LiC [Immm], Ga_C center, 1 in every 16 substituted
functional: GGA-PBEsol
net spin magnetisation per cell: 1 Bohr magnetons
maximum local spin moment: 0.264 Bohr magnetons

Ru2Rh(001) [C2/m], film thickness 18.4 Å
functional: GGA-PBEsol
DOS within ~0.2 eV of EF: 1.065 states/eV per atom

ZrSnS4 [P2/m], freestanding sheet, 2 monolayers
functional: r2SCAN+D3(BJ)
E_vac − E_CBM: 6.3 eV

monoclinic tungsten diphosphide
functional: MS2
DOS within ~0.4 eV of EF: 0.314 states/eV per atom

NiCuAl [P3m1]
functional: MS2
DOS within ~0.4 eV of EF: 0.587 states/eV per atom

TaWS3Se [C2/m], sheet, 1 layer
functional: MACE-MPA-0 (machine-learned potential)
remark: doubtful: it includes the strain energy of another functional's geometry
ΔHf: -0.9 eV per atom

cubic ReO3 [Pm-3m], neutral Re vacancy, 32-atom cell
functional: r2SCAN meta-GGA
DOS within ~0.4 eV of EF: 0.365 states/eV per atom

InGa2PAs2 [Imm2]
functional: r2SCAN+rVV10
remark: doubtful: it includes the strain energy of another functional's geometry
ΔHf: -0.4 eV per atom

2H-silver aluminium oxide(11-20), film thickness 4.3 Å
functional: HSE06@PBE
calculated minimum direct band gap: 2.862 eV

FeNiB(010) [Ima2], film thickness 10.0 Å
functional: GGA-PBEsol
E_vac − EF: 4.0 eV

Sc4InAl2GaN8 [P2/m], Zn_Al center, 1 in every 4 substituted
functional: PET-OMAD-S (machine-learned potential)
substitution energy: 3.1 eV

Bi2Sb2Se3Te3 [Cm], (010) surface, 4.2 Å film
functional: HSE06@PBE
E_vac − E_CBM: 3.3 eV